Computed values

tetragonal (P42/nmc) Hf0.5Zr0.5O2 with Zn on 3.12% of the cation sites and compensating vacancies on 1.56% of the O sites (clamped to the polar phase's (111) plane at +2% biaxial strain, in its own lowest orientation, one quasi-random Zr16Hf15ZnO63 cell) was studied in PBEsol (remark: the same calculation in r2SCAN+rVV10 missed its lab check; the tetragonal cell is distorted, and is tetragonal only on average), where its ΔE relative to the polar Pca2_1 film equals 7.8 meV per formula unit.